DFT results

CeBrCl2 (P21/m) by r2SCAN+U => total magnetic moment per atom 0.25 μB/atom
UPu2F8 (C2/m) by r2SCAN+U => total magnetic moment per atom 1.27 μB/atom
Sr12InGa6 (Im-3) by r²SCAN => total magnetic moment per atom 0.19 μB/atom
Ba2RhIn (Cm) by r2SCAN+rVV10 => total magnetic moment per atom 0.11 μB/atom